DFT results

| Crystal | System | Method | Remark | Result |
|---|---|---|---|---|
| Mo(CO)6 on α-cristobalite SiO2 (101) with 4.9 F per square nanometre | coverage 0.61 per nm², intact | r²SCAN+rVV10 | - | net charge of the adsorbed species by Bader partitioning 0.01 e; vacuum level shift upon adsorption -0.13 eV |
| MoF6 on clean Ta(110) | coverage 0.81 per nm², intact | r²SCAN+rVV10 | partly dissociated, with a bond stretched by over 18%; at best metastable, as a reacted form is lower in r2SCAN+rVV10 | net charge of the adsorbed species by Bader partitioning -1.69 e; adsorbate-induced work-function shift, Δφ 0.57 eV; absolute value of the Hirshfeld magnetic moment on the adsorbate 1.99 μ_B |
| cyclo-C(CH2CH3)(SiI2)CHCHCHCH adsorption structure on CoSi2(110) with Co/Si surface termination | - | rev-vdW-DF2 | some starts fell apart, so it may be short-lived | net charge of the adsorbed species by Bader analysis -1.16 e; adsorption-induced work function shift Δφ for a surface area of 1.62 nm² per adsorbate -0.46 eV; highest harmonic wavenumber of the adsorbate 3078 cm-1 |
| SOCl2 adsorbate on a bare m-HfO2(-111) slab | coverage 0.76 per nm², intact | r²SCAN+rVV10 | partly dissociated, with a bond stretched by over 18%; at best metastable, as a reacted form is lower in r2SCAN+rVV10 | net charge of the adsorbed species by Bader partitioning -0.12 e; vacuum level shift upon adsorption 0.24 eV |
| atomic H adsorbed on Ru/Si-terminated CsCl-type RuSi(110) precovered with 10.3 H per nm² | 0.97 nm² cell | rev-vdW-DF2 | an adsorbed state may be short-lived | net charge of the adsorbed species by Bader analysis -0.13 e; ΔWF on adsorption -0.12 eV; highest harmonic wavenumber of the adsorbate 1864 cm-1 |
| N(CH3)2-precovered Mo(110) (4.5 N(CH3)2 per nm²) with adsorbed HI | 1.12 nm² cell | rev-vdW-DF2 | the layer rearranges into a higher form than its reference, and a lower one may exist | net charge of the adsorbed species by Bader analysis -0.22 e; ΔWF on adsorption 0.16 eV; highest harmonic wavenumber of the adsorbate 1299 cm-1 |
| H2 adsorbed on Si-terminated IrSi(011) (axes b < a < c) precovered with 7.6 Si per nm² | 1.57 nm² cell | rev-vdW-DF2 | - | net charge of the adsorbed species by Bader analysis -0.02 e; ΔWF on adsorption 0.00 eV; highest harmonic wavenumber of the adsorbate 4237 cm-1 |
| O* on Ir(211) with 5.5 pre-adsorbed O* per nm² | 1.82 nm² cell | rev-vdW-DF2 | the search may have missed a lower arrangement of the layer | net charge of the adsorbed species by Bader analysis -0.68 e; ΔWF on adsorption 0.14 eV; highest harmonic wavenumber of the adsorbate 593 cm-1 |
| acetylacetone (enol) adsorbed on Ge(111), with one Cl on each top Ge atom | coverage 0.80 per nm², intact | r²SCAN+rVV10 | - | net charge of the adsorbed species by Bader partitioning 0.01 e; vacuum level shift upon adsorption -0.08 eV |
| HBr adsorbed on H-terminated diamond(111) (one H per surface C) | coverage 1.14 per nm², intact | r²SCAN+rVV10 | - | net charge of the adsorbed species by Bader partitioning -0.02 e; vacuum level shift upon adsorption 0.35 eV |
| Si* on Rh(211) with 4.5 pre-adsorbed Si* per nm² | 1.78 nm² cell | rev-vdW-DF2 | - | net charge of the adsorbed species by Bader analysis 0.59 e; ΔWF on adsorption -0.01 eV; highest harmonic wavenumber of the adsorbate 264 cm-1 |
| NF3 precursor or reactant on an unpassivated β-Si3N4(0001) surface | coverage 0.67 per nm², intact | r²SCAN+rVV10 | the surface is metastable, as it has a lower form; at best metastable, as a reacted form is lower in r2SCAN+rVV10 | net charge of the adsorbed species by Bader partitioning -0.01 e; vacuum level shift upon adsorption -0.38 eV |
| CF adsorbed on bare monoclinic ZrO2(-111) | coverage 0.75 per nm², intact | r²SCAN+rVV10 | at best metastable, as a reacted form is lower in r2SCAN+rVV10; a bond of the surface opens | net charge of the adsorbed species by Bader partitioning 0.03 e; vacuum level shift upon adsorption 0.33 eV; absolute value of the Hirshfeld magnetic moment on the adsorbate 0.59 μ_B |
| atomic N adsorbed on bare anatase TiO2(001) | coverage 0.78 per nm² | r²SCAN+rVV10 | the real surface's reconstruction is left out; the surface is metastable, as it has a lower form; a bond of the surface opens | net charge of the adsorbed species by Bader partitioning -0.32 e; vacuum level shift upon adsorption 0.17 eV; absolute value of the Hirshfeld magnetic moment on the adsorbate 0.49 μ_B |
| Al(C2H5)3 on Al3Ta(110) with Al termination and an Br precoverage of 5.7 per nm² | 1.4 nm² cell | rev-vdW-DF2 | an adsorbed state may be short-lived | net charge of the adsorbed species by Bader analysis 0.05 e; ΔWF on adsorption -0.45 eV; highest harmonic wavenumber of the adsorbate 3015 cm-1 |
| dmap adsorbed on Al-terminated NiAl(100) | dmap: 1-dimethylamino-2-propoxide | rev-vdW-DF2 | - | net charge of the adsorbed species by Bader analysis -1.11 e; adsorption-induced work function shift Δφ for a surface area of 1.0 nm² per adsorbate -1.36 eV; highest harmonic wavenumber of the adsorbate 3019 cm-1 |
| Hf(MeCp)2Me(OMe) adsorbed on bare β-Mo2N(001) | coverage 0.69 per nm², intact | r²SCAN+rVV10 | partly dissociated, with a bond stretched by over 18%; the surface is metastable, as it has a lower form | net charge of the adsorbed species by Bader partitioning -1.17 e; adsorbate-induced work-function shift, Δφ -0.57 eV |
| WCl6 adsorbed on Si-terminated tetragonal WSi2(112) precovered with 6.4 Cl per nm² | 1.24 nm² cell | rev-vdW-DF2 | the surface itself rearranges; it may split as it lands; a ligand has nearly left the adsorbed molecule; the layer has a lower arrangement that the search missed; may include a further rebuilding of the surface | net charge of the adsorbed species by Bader analysis -0.58 e; ΔWF on adsorption 0.12 eV; highest harmonic wavenumber of the adsorbate 396 cm-1 |
| atomic H on CO-precovered (6.6 nm⁻²) Al/Co-terminated CoAl(110) | 0.91 nm² cell | rev-vdW-DF2 | - | net charge of the adsorbed species by Bader analysis -0.44 e; ΔWF on adsorption 0.01 eV; highest harmonic wavenumber of the adsorbate 1633 cm-1 |
| AsH3 adsorbed on bare Si0.5Ge0.5(100), with buckled dimers (p(2×2)) | coverage 0.82 per nm², intact | r²SCAN+rVV10 | one random arrangement of the alloy; at best metastable, as a reacted form is lower in r2SCAN+rVV10 | net charge of the adsorbed species by Bader partitioning 0.06 e; vacuum level shift upon adsorption -0.69 eV |
| SiH3SiH2SiH2* on Si-terminated tetragonal MoSi2(112) with Br* preadsorbed at 6.5 nm⁻² | 1.24 nm² cell | rev-vdW-DF2 | the surface itself rearranges; the layer rearranges into a higher form than its reference, and a lower one may exist; the layer has a lower arrangement that the search missed | net charge of the adsorbed species by Bader analysis 0.14 e; ΔWF on adsorption -0.27 eV; highest harmonic wavenumber of the adsorbate 2163 cm-1 |
| CH3CHCH adsorbed on the (010) surface of NiSi with mixed Ni/Si termination (lattice parameters b < a < c) | - | rev-vdW-DF2 | - | net charge of the adsorbed species by Bader analysis -1.39 e; adsorption-induced work function shift Δφ for a surface area of 1.16 nm² per adsorbate -0.34 eV; highest harmonic wavenumber of the adsorbate 3007 cm-1 |
| Ru(acac)3 adsorbed on Ru(10-15) precovered with 5.9 NH per nm² | 1.69 nm² cell, acac: acetylacetonate | rev-vdW-DF2 | the layer rearranges into a higher form than its reference, and a lower one may exist; the search may have missed a lower arrangement of the layer | net charge of the adsorbed species by Bader analysis -1.49 e; ΔWF on adsorption -0.66 eV; highest harmonic wavenumber of the adsorbate 3103 cm-1 |
| CH2CHO adsorbed on Pt(111) | - | rev-vdW-DF2 | - | net charge of the adsorbed species by Bader analysis -0.02 e; adsorption-induced work function shift Δφ for a surface area of 1.29 nm² per adsorbate -0.79 eV; highest harmonic wavenumber of the adsorbate 2920 cm-1 |
| Al(N(CH3)2)(CH3O) adsorbed on Al-terminated D0₂₃-ZrAl3(110) | - | rev-vdW-DF2 | - | net charge of the adsorbed species by Bader analysis -0.75 e; adsorption-induced work function shift Δφ for a surface area of 1.47 nm² per adsorbate -0.75 eV; highest harmonic wavenumber of the adsorbate 3008 cm-1 |
| iPrOH adsorbed on Si(111), with one CH3 on each top Si atom | coverage 0.87 per nm², intact | r²SCAN+rVV10 | - | net charge of the adsorbed species by Bader partitioning -0.01 e; vacuum level shift upon adsorption 0.05 eV |
| atomic H coadsorbed with a pre-existing O adlayer (22.3 atoms nm⁻²) on Al-terminated RuAl(100) | 1.07 nm² cell | rev-vdW-DF2 | the surface itself rearranges; may include a further rebuilding of the surface | net charge of the adsorbed species by Bader analysis -0.18 e; ΔWF on adsorption 0.01 eV; highest harmonic wavenumber of the adsorbate 1895 cm-1 |
| Cu(P(CH3)3)(acac) adsorbed on Al-terminated θ-CuAl2(001) precovered with 16.4 H per nm² | 1.83 nm² cell, acac: acetylacetonate | rev-vdW-DF2 | the surface itself rearranges; a bond is so stretched that an adsorbate may be little more than its pieces; the layer rearranges into a higher form than its reference, and a lower one may exist; an adsorbed state may be short-lived; it may split as it lands; may include a further rebuilding of the surface | net charge of the adsorbed species by Bader analysis -2.21 e; ΔWF on adsorption -1.51 eV; highest harmonic wavenumber of the adsorbate 3066 cm-1 |
| CO2 on clean Cu(100) | coverage 0.99 per nm², intact | r²SCAN+rVV10 | - | net charge of the adsorbed species by Bader partitioning -0.05 e; adsorbate-induced work-function shift, Δφ -0.13 eV |
| MoO2Cl2 adsorbed on AlN(10-10), with one F on each top Al and one H on each top N | coverage 1.08 per nm², intact | r²SCAN+rVV10 | - | net charge of the adsorbed species by Bader partitioning 0.03 e; vacuum level shift upon adsorption 0.73 eV |
| CH3 adsorbate on the Al3Sc(111) slab with mixed Al–Sc termination and a pre-existing I adlayer of 5.2 atoms/nm² | 1.16 nm² cell | rev-vdW-DF2 | - | net charge of the adsorbed species by Bader analysis -0.75 e; ΔWF on adsorption 0.09 eV; highest harmonic wavenumber of the adsorbate 3007 cm-1 |
| Si2H6 adsorbed on Si-terminated C54-TiSi2(111) precovered with 10.3 CH3 per nm² | 1.36 nm² cell | rev-vdW-DF2 | the surface itself rearranges; the layer rearranges into a lower form than its reference; an adsorbed state may be short-lived; the layer has a lower arrangement that the search missed; may include a further rebuilding of the surface | net charge of the adsorbed species by Bader analysis 0.00 e; ΔWF on adsorption 0.00 eV; highest harmonic wavenumber of the adsorbate 2169 cm-1 |